Computed values

## amorphous phase of In-Ga-Zn-O with 1:1:2 cation stoichiometry, Zn atom (bonded to 4 O at 1.84 to 2.05 Å), sample 4, generated by quenching, no defect introduced
r2SCAN with semicore states results
remark: such values missed their lab check; a learned potential made the glass
QCC C_Q for Zn-67: -29.4 MHz

## Cu_2/TiO$_{2}$(110) (rutile, clean surface), no reaction with the surface
HSE06+D3(BJ)//r2SCAN+rVV10 results
remark: the same calculation in r2SCAN+rVV10 missed its lab check; the program warned about an electronic state; the heaped form may be barely stable, or a saddle; depends on the slab's thickness
energy of the heaped or upright form less the flat-lying form: 1.48 eV